Calculated properties

Calculations on gaseous ZnMe2(NCMe) (name: (acetonitrile)dimethylzinc) with ωB97M-V//ωB97X-D3(BJ) (remark: not checked against measurements; the ion is at best metastable; a dipole-bound anion wouldn't show in this basis) yield an adiabatic electron affinity (EA_a) of -0.16 eV. Calculations on gaseous Sn(vinyl)4 (name: tetravinyltin) with B2GP-PLYP-D3(BJ)//ωB97X-D3(BJ) (remark: not checked against measurements; the ion is at best metastable) yield an adiabatic electron affinity (EA_a) of -0.40 eV and an anion vertical detachment energy of 0.81 eV. With B2GP-PLYP-D3(BJ)//ωB97X-D3(BJ), we obtain for gaseous AlMe2(OMe) (name: methoxodimethylaluminium) (remark: not checked against measurements; the ion is at best metastable) an adiabatic electron affinity (EA_a) of -0.14 eV and an anion vertical detachment energy of 0.66 eV. With ωB97M-V//ωB97X-D3(BJ), we obtain for gaseous SnF3(thf) (name: trifluoro(tetrahydrofuran)tin) (remark: not checked against measurements) an adiabatic electron affinity EA_ad (anion fragments into a weakly bound complex) of 3.77 eV. With r²SCAN-D4//ωB97X-D3(BJ), we obtain for gaseous CHF2I (name: difluoroiodomethane) (remark: not checked against measurements) an adiabatic electron affinity EA_ad (anion fragments into a weakly bound complex) of 1.27 eV and a vertical detachment energy (VDE) of the anion as a loosely bound fragment complex of 3.24 eV. Calculations on gaseous WH2F3 (name: trifluorodihydridotungsten) with PBE0-D3(BJ)//ωB97X-D3(BJ) (remark: not checked against measurements; a ground state's spin is unsure) yield an adiabatic electron affinity (EA_a) of 2.05 eV and an anion vertical detachment energy of 2.45 eV. Calculations on gaseous ZrF3(C2H4) (name: (ethylene)trifluorozirconium) with ωB97M-V//ωB97X-D3(BJ) (remark: not checked against measurements) yield an adiabatic electron affinity (EA_a) of 1.89 eV. With B2GP-PLYP-D3(BJ)//ωB97X-D3(BJ), we obtain for gaseous NsBu2 (name: di-sec-butylaminyl radical) an adiabatic electron affinity (EA_a) of 0.82 eV. Calculations on gaseous Hf(NEtMe)3 (name: tris(ethylmethylamido)hafnium) with r²SCAN-D4//ωB97X-D3(BJ) (remark: not checked against measurements; more diffuse functions might bind the anion more) yield an adiabatic electron affinity (EA_a) of 0.03 eV and an anion vertical detachment energy of 0.12 eV. Calculations on gaseous InH(tBu) (name: (tert-butyl)hydridoindium) with ωB97M-V//ωB97X-D3(BJ) (remark: not checked against measurements) yield an adiabatic electron affinity (EA_a) of 1.41 eV. Calculations on gaseous MoO2Cl (name: chlorodioxomolybdenum) with CCSD(T)//ωB97X-D3(BJ) (remark: not checked against measurements; a ground state's spin is unsure) yield an adiabatic electron affinity (EA_a) of 2.40 eV and an anion vertical detachment energy of 2.67 eV. Calculations on gaseous C2F5CN (name: pentafluoropropionitrile) with ωB97M-V//ωB97X-D3(BJ) (remark: not checked against measurements) yield an EA (adiabatic, highly elongated anion geometry) of 0.43 eV and a VDE at the anion's greatly elongated equilibrium geometry of 3.07 eV. With PBE0-D3(BJ)//ωB97X-D3(BJ), we obtain for gaseous c-Si5H10 (name: cyclopentasilane) (remark: this method's mean absolute error is over its lab check's limit) an adiabatic electron affinity (EA_a) of 0.42 eV. Calculations on gaseous GaMe2(CH2SiMe3) (name: dimethyl(trimethylsilylmethyl)gallium) with r²SCAN-D4//ωB97X-D3(BJ) (remark: not checked against measurements; the ion is at best metastable) yield an adiabatic electron affinity (EA_a) of 0.10 eV and an anion vertical detachment energy of 0.87 eV. With B2GP-PLYP-D3(BJ)//ωB97X-D3(BJ), we obtain for gaseous SeH(SiH3) (name: hydrido(silyl)selenium) (remark: not checked against measurements; the ion is at best metastable) an adiabatic electron affinity (EA_a) of -0.34 eV and an anion vertical detachment energy of 1.25 eV. Calculations on gaseous Te(SiMe3)2 (name: bis(trimethylsilyl)tellurium) with PBE0-D3(BJ)//ωB97X-D3(BJ) (remark: not checked against measurements; the ion is at best metastable) yield an adiabatic electron affinity (EA_a) of -0.31 eV and an anion vertical detachment energy of 1.40 eV. Calculations on gaseous AlCl2(py) (name: dichloro(pyridine)aluminium) with ωB97M-V//ωB97X-D3(BJ) (remark: not checked against measurements; a ground state's spin is unsure) yield an adiabatic electron affinity EA_ad (anion fragments into a weakly bound complex) of 1.54 eV. With ωB97M-V//ωB97X-D3(BJ), we obtain for gaseous GeH(AsH3) (name: (arsine)hydridogermanium) (remark: not checked against measurements) an AEA with rearrangement upon electron attachment of 2.65 eV. Calculations on gaseous SiMe3(OAc) (name: (acetato)trimethylsilane) with ωB97M-V//ωB97X-D3(BJ) (remark: not checked against measurements; the ion is at best metastable) yield an adiabatic electron affinity (EA_a) of -0.94 eV and an anion vertical detachment energy of 1.21 eV. With ωB97M-V//ωB97X-D3(BJ), we obtain for gaseous Si(OMe)3(O2CH) (name: (formato)trimethoxysilane) (remark: not checked against measurements; the ion is at best metastable) an adiabatic electron affinity (EA_a) of -0.37 eV and an anion vertical detachment energy of 2.01 eV. Calculations on gaseous Ge(acac) (name: (acetylacetonato)germanium) with ωB97M-V//ωB97X-D3(BJ) (remark: not checked against measurements; a ground state's spin is unsure) yield an adiabatic electron affinity (EA_a) of 0.60 eV. Calculations on gaseous GeEt3Cl (name: chlorotriethylgermane) with PBE0-D3(BJ)//ωB97X-D3(BJ) (remark: not checked against measurements; the ion is at best metastable; a dipole-bound anion wouldn't show in this basis) yield an adiabatic electron affinity (EA_a) of -0.33 eV. With B2GP-PLYP-D3(BJ)//ωB97X-D3(BJ), we obtain for gaseous Al(SH) (name: (sulfanyl)aluminium) (remark: not checked against measurements; more diffuse functions might bind the anion more) an adiabatic electron affinity (EA_a) of 0.26 eV and an anion vertical detachment energy of 0.29 eV. Calculations on gaseous Hf(NMe2)(OMe) (name: (dimethylamido)(methoxo)hafnium) with ωB97M-V//ωB97X-D3(BJ) (remark: not checked against measurements; more diffuse functions might bind the anion more) yield an adiabatic electron affinity (EA_a) of 0.03 eV and an anion vertical detachment energy of 0.18 eV. With r²SCAN-D4//ωB97X-D3(BJ), we obtain for gaseous C4F10 (name: decafluorobutane) (remark: not checked against measurements) an EA (adiabatic, highly elongated anion geometry) of 0.27 eV and a VDE at the anion's greatly elongated equilibrium geometry of 3.02 eV. Calculations on gaseous MoCl(NH2) (name: amidochloromolybdenum) with r²SCAN-D4//ωB97X-D3(BJ) (remark: not checked against measurements; a ground state's spin is unsure) yield an adiabatic electron affinity (EA_a) of 1.10 eV and an anion vertical detachment energy of 1.55 eV. With r²SCAN-D4//ωB97X-D3(BJ), we obtain for gaseous ClO (name: chlorine monoxide) (remark: this method's mean absolute error is over its lab check's limit) an adiabatic electron affinity (EA_a) of 2.06 eV. Calculations on gaseous SbCl2(NH3) (name: amminedichloroantimony) with ωB97M-V//ωB97X-D3(BJ) (remark: not checked against measurements; a ground state's spin is unsure) yield an adiabatic electron affinity EA_ad (anion fragments into a weakly bound complex) of 1.86 eV. Calculations on gaseous c-C4F7 (name: heptafluorocyclobutyl radical) with PBE0-D3(BJ)//ωB97X-D3(BJ) (remark: this method's mean absolute error is over its lab check's limit) yield an adiabatic electron affinity (EA_a) of 2.96 eV. Calculations on gaseous Co(allyl) (name: (allyl)cobalt) with r²SCAN-D4//ωB97X-D3(BJ) (remark: not checked against measurements; a ground state's spin is unsure) yield an adiabatic electron affinity (EA_a) of 0.91 eV and an anion vertical detachment energy of 1.08 eV. With ωB97M-V//ωB97X-D3(BJ), we obtain for gaseous GaMe2(OMe2) (name: (dimethyl ether)dimethylgallium) (remark: not checked against measurements) an adiabatic electron affinity EA_ad (anion fragments into a weakly bound complex) of 0.77 eV. Calculations on gaseous Te2 (name: ditellurium) with r²SCAN-D4//ωB97X-D3(BJ) (remark: this method's mean absolute error is over its lab check's limit) yield an adiabatic electron affinity (EA_a) of 2.06 eV.